Q: What does PBE give for a neutral vacant Zn site (Va_Zn) in wurtzite zinc sulfide (under -0.5% of biaxial strain in the (0001) plane, 36-atom cell) (remark: doubtful: the moment doesn't fit the electron count, so bands are partly filled on this k-mesh)?
A: The calculated largest gap near E_F is 2.083 eV and the calculated occupied-unoccupied gap is 0.000 eV.
As measured, undoped ZnS (2H, P63mc) has a band gap of 3.91 eV (2 K, gap at Gamma).

Q: What does PBE give for tetragonal CdMgF4 in P4/mmm?
A: The calculated largest gap near E_F is 3.731 eV and the calculated occupied-unoccupied gap is 3.731 eV.